First-principles data

- tetragonal Ni9SbAs2 [P4/mmm, tetragonal]: r2SCAN electrons per atom (filled shells, As 4s) 1.7, band centre from the Fermi level (filled shells, As 4s) -12.68 eV, electrons per atom (filled shells, As 4p) 3.7, band centre from the Fermi level (filled shells, As 4p) -5.73 eV
- cubic MnIrZnGa [F-43m, cubic]: r2SCAN electrons per atom (filled shells, Ga 4s) 1.3, band centre from the Fermi level (filled shells, Ga 4s) -7.96 eV, electrons per atom (filled shells, Ga 4p) 2.8, band centre from the Fermi level (filled shells, Ga 4p) -4.36 eV
- hexagonal Ti4AuC2Bi [P-6m2, hexagonal]: r2SCAN electrons per atom (filled shells, Ti 3d) 2.8, band centre from the Fermi level (filled shells, Ti 3d) -2.49 eV, electrons per atom (filled shells, Au 5d) 9.6, band centre from the Fermi level (filled shells, Au 5d) -4.62 eV, electrons per atom (filled shells, C 2p) 3.4, band centre from the Fermi level (filled shells, C 2p) -3.61 eV
- tetragonal Ca2ZnIn [P4/mmm, tetragonal]: r2SCAN electrons per atom (filled shells, Zn 3d) 10, band centre from the Fermi level (filled shells, Zn 3d) -7.17 eV, electrons per atom (filled shells, In 5s) 1.6, band centre from the Fermi level (filled shells, In 5s) -5.11 eV, electrons per atom (filled shells, In 5p) 2.9, band centre from the Fermi level (filled shells, In 5p) -1.40 eV
- rhombohedral MgNi9In2 [R-3m, rhombohedral]: r2SCAN electrons per atom (filled shells, Ni 3d) 8.9, band centre from the Fermi level (filled shells, Ni 3d) -1.98 eV, electrons per atom (filled shells, In 5s) 1.2, band centre from the Fermi level (filled shells, In 5s) -6.66 eV, electrons per atom (filled shells, In 5p) 2.4, band centre from the Fermi level (filled shells, In 5p) -4.34 eV
- tetragonal CaMg3GeN4 [I41/a, tetragonal]: r2SCAN electrons per atom (filled shells, Ge 4s) 1.0, band centre from the valence band top (filled shells, Ge 4s) -10.39 eV, electrons per atom (filled shells, Ge 4p) 1.2, band centre from the valence band top (filled shells, Ge 4p) -3.51 eV, electrons per atom (filled shells, N 2p) 4.8, band centre from the valence band top (filled shells, N 2p) -1.74 eV
- Zr3CNS [P-3m1]: r2SCAN electrons per atom (filled shells, S 3p) 4.6, band centre from the Fermi level (filled shells, S 3p) -5.32 eV
- hexagonal Sc6MoAs2 [P-62m, hexagonal]: r2SCAN electrons per atom (filled shells, Sc 3d) 1.8, band centre from the Fermi level (filled shells, Sc 3d) -1.68 eV, electrons per atom (filled shells, Mo 4d) 5.7, band centre from the Fermi level (filled shells, Mo 4d) -1.62 eV, electrons per atom (filled shells, As 4s) 1.6, band centre from the Fermi level (filled shells, As 4s) -11.48 eV
- BaMn2Ga9 [P6/mmm]: r2SCAN electrons per atom (filled shells, Ba 5p) 5.9, band centre from the Fermi level (filled shells, Ba 5p) -13.95 eV, electrons per atom (filled shells, Mn 3d) 5.9, band centre from the Fermi level (filled shells, Mn 3d) -2.29 eV, electrons per atom (filled shells, Ga 4s) 1.2, band centre from the Fermi level (filled shells, Ga 4s) -5.95 eV
- Ba2Pd5As4 [Fmmm]: r2SCAN electrons per atom (filled shells, As 4p) 3.8, band centre from the Fermi level (filled shells, As 4p) -3.53 eV
- orthorhombic Ce2Ir3Ge5 [Ibam, orthorhombic]: r2SCAN electrons per atom (filled shells, Ge 4s) 1.3, band centre from the Fermi level (filled shells, Ge 4s) -9.18 eV, electrons per atom (filled shells, Ge 4p) 2.7, band centre from the Fermi level (filled shells, Ge 4p) -3.78 eV
- triclinic C17H13BrClNO [P-1, triclinic]: r²SCAN+rVV10 electrons per atom (filled shells, C 2p) 2.7, band centre from the valence band top (filled shells, C 2p) -5.35 eV, electrons per atom (filled shells, H 1s) 0.6, band centre from the valence band top (filled shells, H 1s) -6.57 eV, electrons per atom (filled shells, O 2p) 4.7, band centre from the valence band top (filled shells, O 2p) -5.05 eV
- monoclinic VAsO2Br [P21/m, monoclinic]: r²SCAN+U electrons per atom (filled shells, V 3d) 3.5, band centre from the valence band top (filled shells, V 3d) -0.89 eV, electrons per atom (filled shells, As 4s) 1.5, band centre from the valence band top (filled shells, As 4s) -8.36 eV, electrons per atom (filled shells, As 4p) 1.7, band centre from the valence band top (filled shells, As 4p) -5.18 eV
- triclinic C10H8Cl2F4Hg2O2 [P-1, triclinic]: r²SCAN+rVV10 electrons per atom (filled shells, O 2p) 4.5, band centre from the valence band top (filled shells, O 2p) -3.71 eV, electrons per atom (filled shells, Cl 3p) 5.6, band centre from the valence band top (filled shells, Cl 3p) -1.59 eV, electrons per atom (filled shells, F 2p) 5.2, band centre from the valence band top (filled shells, F 2p) -5.81 eV
- Cm3CoAl3Ge2 [P-62m]: r2SCAN electrons per atom (filled shells, Al 3p) 2.0, band centre from the Fermi level (filled shells, Al 3p) -3.27 eV, electrons per atom (filled shells, Ge 4s) 1.2, band centre from the Fermi level (filled shells, Ge 4s) -8.90 eV, electrons per atom (filled shells, Ge 4p) 2.8, band centre from the Fermi level (filled shells, Ge 4p) -2.80 eV
- hexagonal Sc4CuC2Bi [P-6m2, hexagonal]: r2SCAN electrons per atom (filled shells, Sc 3d) 1.8, electrons per atom (filled shells, Cu 3d) 9.7, band centre from the Fermi level (filled shells, Cu 3d) -3.13 eV, electrons per atom (filled shells, C 2p) 3.5, band centre from the Fermi level (filled shells, C 2p) -2.23 eV, electrons per atom (filled shells, Bi 6s) 1.8